ωB97M-V/SMD//B3LYP-D4 gives the TS2 structure on the Si–O cleavage pathway of Si(OH)₂F-OSi(OH)₃ (a molecular model of SiO₂) reacting with H₃PO₄ in water (no further explicit waters, etchant at 1 mol/L, associative path; at this point: H transfer) a Si-O Wiberg bond order (bond to the leaving group) of 0.45, an intrinsic atomic orbital charge on the central Si of 1.94 e and an intrinsic atomic orbital charge on the leaving O of -0.95 e.
r²SCAN+rVV10 predicts that tetragonal (P42/nmc) ZrO2 with Ba on 6.25% of the cation sites and compensating vacancies on 3.12% of the O sites (clamped to the polar phase's (111) plane at +2% biaxial strain, in its own lowest orientation, one quasi-random Zr30Ba2O62 cell) (remark: this method missed its lab check; the polar phase is strongly distorted; the tetragonal cell is distorted, and is tetragonal only on average) has an energy relative to the polar Pca21 film of -12.6 meV per formula unit.
ωB97M-V//ωB97X-D3(BJ) predicts that the gas-phase abstraction MoHCp(CO)3 + Cl → MoCp(CO)3 + HCl has a Eckart tunneling factor at the highest transition state (100 °C) of 1, a Eckart tunneling factor at the highest transition state (200 °C) of 1, a Eckart tunneling factor at the highest transition state (300 °C) of 1 and a Eckart tunneling factor at the highest transition state (400 °C) of 1.
RPBE//r²SCAN+rVV10 predicts that the reaction N-SiHCl2* + NH2 → N-SiCl2* + NH3 (hydrogen abstraction by a radical; following N-H* + SiHCl3 → N-SiHCl2* + HCl; the grafted Si is bonded to one NH of the surface) on β-Si₃N₄(0001) slab with 6.0 NH₂ and 6.0 NH surface sites per nm² (simulation box cross-sectional area: 1.50 nm2) (remark: not checked against measurements) has an activation barrier (from the adsorbed state) of 0.02 eV, a transition-state energy (relative to the separated reactants) of -0.01 eV, a reverse barrier (from the adsorbed products) of 1.00 eV and an overall barrier (largest rise from any state to a later one, desorption included) of 0.02 eV.
HISS predicts that an O vacancy with added N near the interface of monoclinic HfO2(001) on amorphous SiO2 (1.5 Å into the monoclinic HfO2 from interface 1) (remark: one site in one model; the defect moves or rebonds away from this site; includes a wider rearrangement of the stack; the same calculation in HSE06 missed its lab check) has a transition level above valence band of monoclinic HfO2 (+5/+3) of 0.90 eV and a transition level above valence band of monoclinic HfO2 (+3/+2) of 1.71 eV.
DFT-r2SCAN predicts that cubic BN (F-43m) doped with Si on 1.56% of the B sites (1.3×10²¹ cm⁻³) (ordered doping, neutral -43m-symmetry centers, lattice parameters constrained to those of the undoped r2SCAN crystal) (remark: not checked against measurements) has a mean nearest-neighbor distance of Si of 1.681 Å, a displacement of Si from the lattice site of 0.00 Å and a mean nearest-neighbor distance of the replaced atom in the undoped host of 1.563 Å.
HSE06 on r²SCAN geometries predicts that an O atom (neighbours Ga at 1.88 Å (which has 3 O), In at 2.07 Å (5 O), In at 2.10 Å (6 O); 2.94 Å from the defect) at an O vacancy (charge 0; the missing O was bonded to 2 In, 1 Ga and 1 Zn; nearest metals Ga at 1.4 Å, In at 2.0 Å, In at 2.2 Å, Zn at 2.6 Å and Ga at 3.2 Å) in amorphous 3:1:1 indium-gallium-zinc oxide (remark: such values missed their lab check; a learned potential made the glass; it may ionize in a larger cell) has a quadrupole coupling C_Q of ¹⁷O of 5.19 MHz and a field-gradient asymmetry η of 0.10.
PBEsol on r²SCAN geometries gives sp²-bonded amorphous BN with a single Co interstitial (EF = E_CBM − Eg/2) (remark: not checked against measurements; the glass is a bond-switching model; no lower charge was tried; the guest binds to a flaw of the glass in some cells) a most stable charge state of -1 e.
ωB97M-V/SMD//B3LYP-D4 gives the first intermediate in the aqueous cleavage of the Si-Si bond of SiF2-Si on an edge of a ten-atom cage cut from silicon and capped with H, as on a (100) face (a cluster model of silicon) by HF2⁻ with NH4⁺ (3 further explicit waters, etchant at 1 mol/L, its parts already together, associative path; at this point: adduct) a Si-Si Wiberg bond order (bond to the leaving group) of 0.91, an intrinsic atomic orbital charge on the central Si of 1.24 e and an intrinsic atomic orbital charge on the leaving Si of -0.01 e.
DFT-HSE06 predicts that the Y-C pair (Y_Zr–C_O) in hafnium zirconate (space group Pc, #7) (polar orthorhombic phase, Hf and Zr in alternate (001) planes, charge +2, spin 1/2, on the O site with 2 Hf and 2 Zr at a mean 2.19 Å, about C1 symmetry, nucleus: O with 1 C at 1.39 Å, 2 Zr at 2.19 to 2.36 Å and 1 Hf at 2.27 Å, 1.39 Å from the atom with the most spin) has a net p spin on the atom (in its PAW sphere) of 0.051 electrons.
RPBE//rev-vdW-DF2 predicts that the reaction CH3CHC* → CH2CHC* + H* on Al-terminated D023-ZrAl3(110) has an activation barrier from the adsorbed reactant of 1.26 eV.
HSE06 ΔSCF on r²SCAN+rVV10 geometries predicts that a C atom (in a molecule with no bond to the surface; bonded to 3 H and C; one of 2 alike) of intact adsorbed SiHMe(OEt)2 on α-cristobalite SiO₂(101) slab with single (Q3) silanols at a coverage of 4.9 nm⁻² (adsorbed at an areal density of 0.61/nm²) (remark: not checked against measurements) has a core-level C 1s binding-energy shift (relative to C bonded to 3 H and C in gaseous SiHMe(OEt)2) of -0.08 eV.
RPBE on r²SCAN+rVV10 geometries gives 1T-PtSe₂ monolayer, free-standing, with one top-side Se point vacancy and one Ca atom (remark: the same calculation in r2SCAN+rVV10 missed its lab check) a binding energy (at its deepest site, against the free atom, positive if bound) of 3.19 eV, an energy relative to the free atom (at the transition state for passing through) of -1.46 eV, an energy relative to an adatom on the pristine sheet (at its deepest site) of -1.30 eV and an energy relative to an adatom on the pristine sheet (at the transition state for passing through) of 0.44 eV.
r²SCAN+rVV10 predicts that perovskite BaTiO3 with 1 Na for Ba and 1 Nb for Ti in 8 formula units (one quasi-random cell, stress-free) (remark: not checked against measurements) has an energy relative to 0.875 perovskite BaTiO3 + 0.125 perovskite NaNbO3 of 46.9 meV per formula unit.
LAK on r²SCAN geometries predicts that Zn₂SnO₄ (P₄₁₂₂) with substitutional In_Zn on 3.12% of Zn sites, 7.7×10²⁰ /cm³ (neutral dopants periodically arranged on sites of symmetry 2 with 6-fold oxygen coordination, undoped lattice constants from r2SCAN, SOC omitted) (remark: not checked against measurements; another form is close in energy, and other methods may prefer it) has a dopant scattering potential for electrons (rms matrix element times cell volume, between states 0.63 Å⁻¹ apart and 1.11 eV from the band edge) of 65 eV Å³.
DFT-r2SCAN predicts that a Zn atom (bonded to 4 O; 2.42 Å from the defect) at an O vacancy holding one H (charge -1; as H on metal; the missing O was bonded to 2 Ga and 1 Zn; nearest metals Zn at 1.7 Å, Ga at 1.9 Å, Zn at 2.5 Å, Zn at 3.0 Å and Ga at 3.1 Å) in Ga-Zn-O in the amorphous phase (Ga:Zn at. ratio 1:1) (remark: such values missed their lab check; a learned potential made the glass; metals trap two of the electrons; includes a lasting rearrangement of the glass) has a quadrupole coupling C_Q of ⁶⁷Zn of -15.0 MHz and a field-gradient asymmetry η of 0.85.
DFT-PBEsol gives the band of the C-C stretch of CH bonded to two C and Ru (mixed with the bend of CH bonded to two C and Ru; scissor of CH2 bonded to two C; one mode per cell) at the reacting site after the step Ru(chd)(CO)3 → Ru(chd)(CO)2* + CO (chd = 1,3-cyclohexadiene) on hydroxylated α-Al2O3(0001), with 15.3 bridging OH per nm² (1.4 nm² cell) (remark: such values missed their lab check in r2SCAN+rVV10; the product may have lower forms) a harmonic wavenumber of 1420 cm-1.
r²SCAN on r²SCAN+rVV10 geometries predicts that γ-InSe (R3m) with 2 at.% of the Se sublattice occupied by Br (3.4×10^20 cm^-3) (bulk layered crystal, periodic array of neutral dopants, site bound to 3 In within the top half of its layer (z axis), at the pristine r2SCAN+rVV10 lattice, dopant on a 3m site, spin-orbit coupling not included) (remark: not checked against measurements; another form is close in energy, and other methods may prefer it; the sampled k-points may miss some valleys) has a Fermi level above the conduction band edge (undoped host with as many electrons in jellium) of 0.724 eV.
DFT-r2SCAN predicts that the Zn-N pair (Zn_Sn–N_O) in cassiterite (stannic oxide) (minimum-energy configuration at every charge state) (remark: not checked against measurements) has a lowest principal value of the elastic dipole (positive if it expands the crystal) (charge +3, Fermi level at the valence band top) of 1.5 eV, a middle principal value of the elastic dipole (positive if it expands the crystal) (charge +3, Fermi level at the valence band top) of 11.0 eV and a highest principal value of the elastic dipole (positive if it expands the crystal) (charge +3, Fermi level at the valence band top) of 16.7 eV.
DFT-r2SCAN gives an O atom (bonded to 2 In and 2 Zn; 2.83 Å from the defect) at interstitial H (charge -1; as H on metal; nearest metals Zn at 1.6 Å, Zn at 1.7 Å, Zn at 2.7 Å, In at 2.9 Å and Zn at 3.2 Å) in In-Zn-O in the amorphous phase (In:Zn at. ratio 1:3) (remark: such values missed their lab check; a learned potential made the glass; usually not the lowest form at this charge; includes a lasting rearrangement of the glass) a quadrupole coupling C_Q of ¹⁷O of 4.25 MHz and a field-gradient asymmetry η of 0.77.
DFT-r2SCAN gives Cu substituting for In (Cu_In) in Al1 In1 P2 (space group P4̄m2, #115) a distance from the Cu atom to its nearest neighbour, P (charge 0) of 2.33 Å, a displacement of the Cu atom from the lattice site (charge 0) of 0.01 Å, a distance from the Cu atom to its nearest neighbour, P (charge -1) of 2.34 Å, a displacement of the Cu atom from the lattice site (charge -1) of 0.01 Å, a distance from the Cu atom to its nearest neighbour, P (charge -2) of 2.32 Å and a displacement of the Cu atom from the lattice site (charge -2) of 0.01 Å.
transition-state theory with Eckart tunneling on ωB97M-V//ωB97X-D3(BJ) predicts that the gas-phase ligand exchange via proton transfer PtCl₂(CO)₂ + (CH₃)₂NNH₂ → Pt(CH₃N(CH₃)NH)Cl(CO)₂ + HCl (remark: this method missed its lab check on rates) has a log10 of the reaction probability per collision (100 °C, high-pressure limit) of -26.6, a log10 of the reaction probability per collision (200 °C, high-pressure limit) of -22.3, a log10 of the reaction probability per collision (300 °C, high-pressure limit) of -19.5 and a log10 of the reaction probability per collision (400 °C, high-pressure limit) of -17.6.
rev-vdW-DF2//r²SCAN+rVV10 predicts that the removal of one surface atom as GeH2(g) on Si₀.₅Ge₀.₅(100)-(2×1), one H per dimer atom, with 2.4 HCl nm⁻² adsorbed (periodic surface cell, 1.23 nm² in area) (remark: not checked against measurements; a rebuilt layer, which a real surface needn't reach; an upper bound; one random arrangement of the alloy) has a removal energy (at the easiest site found, with any ligands taken from the surface) of 2.75 eV.
DFT-PBEsol gives the band of the bend of OH bonded to three Mo (the lower in wavenumber of 2 such; one mode per cell) at the reacting site after the step H2O → OH* + H* (H2O dissociates at a bond to H) on pristine Mo(110) (computational cell 1.1 nm² in area) (remark: not checked against measurements; the product may have lower forms) an infrared intensity (per cell, field normal to the surface) of 0.6 km/mol.
PBEsol ΔSCF on r²SCAN+rVV10 geometries predicts that an N atom (bonded to 2 C and Hf; one of 2 alike) of intact adsorbed Hf(NMe2)4 on fluorinated (001) surface of monoclinic HfO₂ with a bridging F coverage of 7.6 nm⁻² (adsorbed at an areal density of 0.95/nm²) (remark: its lab check passed, but had no case like this; one of several forms of this termination; the surface is metastable, as it has a lower form) has a core-level N 1s binding energy (from the vacuum level of the adsorbate-free surface, calibrated to one measured line) of 403.45 eV.
G0W0@ωB97X-D3(BJ)//ωB97X-D3(BJ) predicts that gaseous SbO2F (name: fluorodioxoantimony) has a binding energy of occupied level 1 (counted from the highest, with levels of like energy grouped) of 12.1 eV.
DFT-HSE06 gives V_O near the a-Y₂O₃/a-SiO₂ interface (at a depth of 4.3 Å in amorphous SiO₂ from interface 1, 2-fold coordinated by Si) (remark: one site in one model; a metastable level; this method missed its lab check; includes rebonding) a vertical level above valence band of amorphous Y2O3 (charge +1 to 0) of 4.87 eV, a relaxation energy after the vertical transition (charge +1 to 0) of 4.37 eV and a mass-weighted displacement ΔQ between the charge states (+1/0) of 11.4 amu^½ Å.
r²SCAN-D4/SMD//B3LYP-D4 predicts that NH₄⁺-assisted cleavage by F⁻ of the Ge–Si bond in a GeH(OH)₂-SiH₃ cluster representing SiGe in water (3 additional explicit water molecules, 1 M preassociated etchant, associative pathway) (remark: this method missed its lab check; ωB97M-V's barriers for Ge and SiGe are far above those from measured etch rates) has a Gibbs energy barrier at 25 °C (largest rise from the reactants or any minimum reached first) of 133.2 kJ/mol and a log10 of the Eyring rate per bond in s⁻¹ (25 °C, 1 mol/L of preassociated etchant) of -10.5.
rev-vdW-DF2 gives RuOF₄* dissociation to RuOF₃* + F* on H/Ru(0001) with 11.8 H atoms/nm² (slab area 1.02 × 10⁻¹⁴ cm² per cell) a Ru-F distance in the transition state (breaking bond) of 2.60 Å, a magnitude of the transition state's imaginary frequency (rigid slab) of 45 cm-1, a net Bader charge on the adsorbate in the transition state of -1.55 e and a zero-point correction to the forward barrier of -0.02 eV.
LC-ωPBE-D3(BJ)/SMD//B3LYP-D4 with no outer waters gives the aqueous conversion of [As(C4H3O6)(OH)]⁻ (trigonal pyramidal, singlet, ligand bound by 1 alcohol O and 1 carboxyl O, protonated at alcohol O) to [As(C4H3O6)(OH)(H2O)]⁻ (seesaw, singlet, ligand bound by 1 alcohol O and 1 carboxyl O, protonated at alcohol O) (balanced by liquid water; ligand, in any protonation state: L-tartrate) (remark: not checked against measurements) a standard Gibbs energy change at 25 °C of 18.0 kJ/mol.
ωB97M-V//ωB97X-D3(BJ) predicts that gaseous Cr(C6H6) (name: (benzene)chromium) has a ground-state spin multiplicity of 7.
ωB97M-V//ωB97X-D3(BJ) predicts that the gas-phase conversion of BBr₃ to BBr₂SCH₃ via protonolysis by CH₃SH with release of HBr (remark: this method missed its lab check on activation energies) has an activation enthalpy at 298 K (from separated reactants, singlet path) of 47.2 kJ/mol.